{"compound": "orthorhombic BaRh₅P₂", "space_group": "No. 71", "method": "DFT-r2SCAN", "real part of the relative permittivity at 633 nm": -1.3, "dielectric loss factor ε″ at 633 nm wavelength": 22}
{"compound": "tetragonal Y₅BTe₄", "space_group": "No. 79", "method": "r2SCAN+rVV10", "L* value": 60, "color coordinate a*": -2, "yellowness (b*)": -1, "chroma in the CIE L*a*b* colour space": 2}